* Ba2Pt4Ga3Ge in P-4m2, No. 115: r2SCAN meta-GGA stiffness coefficient c11 137 GPa, stiffness coefficient c12 68.5 GPa, stiffness coefficient c13 76.5 GPa, stiffness coefficient c33 122 GPa, stiffness coefficient c44 34.2 GPa, stiffness coefficient c66 0.5 GPa